DFT results

[HSE06 hybrid DFT] TaS2 (tantalum(IV) sulfide) (space group No. 136): calculated electronic band gap = 0.00 eV
[r2SCAN meta-GGA] HfNb3CN2 (space group No. 5), antimony-on-niobium substitution (site 3 of 3), site fraction 1/15: lattice parameter a = 6.325 Å, b lattice parameter = 8.881 Å, unit-cell edge length c = 4.497 Å, avg. dopant–NN distance (4 neighbors) = 2.385 Å, ΔV/V (per-atom volumes) = 1.582 %
[rMS-RPBEl] Ta4Ga2C, (100)-cut slab, thickness t ≈ 7 Å (ordered-cell indices), Zr substitution at the outermost Ta sites: work function = 3.69 eV
[PET-MAD-S 1.6 (machine-learned potential)] NiSeS5F2 (space group No. 1) (remark: doubtful: it includes the strain energy of another functional's geometry): mixing energy relative to NiS6F2 and NiSe6F2 in the P-1 structure = 0.344 meV/atom
[optB88-vdW] La2Rh2Zn(001) surface (space group No. 15), film thickness 7.7 Å: work function = 3.16 eV
[r2SCAN meta-GGA] Al4B2As3Sb3 (space group No. 8): lattice parameter a = 17.46 Å, b lattice parameter = 3.953 Å, unit-cell edge length c = 7.998 Å
[BEEF-vdW] RhAsTe (space group Pca21), (010) surface, 12.3 Å film: calculated lowest direct bandgap = 0.536 eV
[PET-OMat-S (machine-learned potential)] Mg4La2PtAg (space group No. 38): volume per atom = 24.5 Å³ per atom
[r2SCAN meta-GGA] Hf2Ta2V3C7 (space group No. 166), zirconium-on-hafnium substitution, x_Zr = 16.7%: lattice parameter a = 3.118 Å, unit-cell edge length c = 52.82 Å, avg. dopant–NN distance (6 neighbors) = 2.289 Å, ΔV/V (per-atom volumes) = 0.227 %
[HSE12s+SOC] TaNbAgS4, neutral Ta vacancy in a sheet, 28-atom cell (remark: doubtful): work function = 6.14 eV
[HSE06 hybrid DFT] Cu2SiTe3 (space group No. 8), neutral silicon-on-tellurium antisite defect (next to 2 Cu and 2 Si), calculated in a cell of 30 atoms: DOS within ~0.4 eV of E_F = 0.196 states/eV per atom
[MACE-MPA-0 (machine-learned potential)] Pb4SnTe5 (space group I4/mmm): formation energy per atom = -0.41 eV atom⁻¹
[rev-vdW-DF2] 6R-TaSe2 (space group R3m), Si substituting for Se (site 3 of 4), 1 in 16 (remark: doubtful: it includes the strain energy of another functional's geometry): substitution energy = 2.63 eV
[r2SCAN meta-GGA] ε-Fe5Al8, palladium-on-iron substitution (12-fold site), site fraction 1/10: substitution energy = -0.64 eV
[PET-MAD-S 1.6 (machine-learned potential)] cubic gallium antimonide, platinum-on-gallium substitution, site fraction 1/16: substitution energy = 0.71 eV
[MACE-MPA-0 (machine-learned potential)] Ti5V3O16 (space group No. 1): volume per atom = 11.0 Å³ per atom
[r²SCAN-L] Zr2MoRh (space group No. 225), neutral molybdenum-on-rhodium antisite defect, 32-site supercell, all Δμ = 0 relative to the elemental phases: formation energy = 2.10 eV
[r2SCAN meta-GGA] Ca2ZrSnS6(010) surface (space group No. 14), film thickness 7.0 Å: CBM depth below vacuum = 4.59 eV
[DFT (PBEsol)] CoPt2Al4 (space group No. 166): elastic stiffness constant C33 = 283.3 GPa, elastic stiffness constant C44 = 82.03 GPa, isotropic Poisson ratio (VRH) = 0.286, longitudinal sound velocity v_l (polycrystalline) = 5.587 km s⁻¹, polycrystalline shear wave velocity = 3.058 km s⁻¹, elastic-constant Debye temperature T_D = 416.3 K
[DFT (PBEsol)] Cs2K4I5Br (space group No. 38): reciprocal of the direction-averaged inverse hole effective mass = 1.094 m_e, ω_max(Γ) of the simulation cell = 115.8 1/cm, mixing energy relative to CsK2Br3 and CsK2I3 in the I4/mmm structure = 8.854 meV/atom
[MS-PBEl] PtAg (space group No. 166) (remark: doubtful: it includes the strain energy of another functional's geometry): formation energy per atom = 0.01 eV atom⁻¹
[r²SCAN+rVV10] LiZrRhSn(110) surface (space group No. 216), film thickness 4.5 Å: ionization potential = 3.16 eV
[DFT (PBEsol)] CaYNi2As2 (space group P63/mmc), neutral Y vacancy, 36-atom cell: DOS within ~0.4 eV of E_F = 0.616 states/eV per atom
[HSE06 hybrid DFT] ordered In0.5Al0.5N (space group No. 31), neutral native nitrogen interstitial, 32-site supercell, all Δμ = 0 relative to the elemental phases (remark: doubtful: it includes the strain energy of another functional's geometry): formation energy = 4.13 eV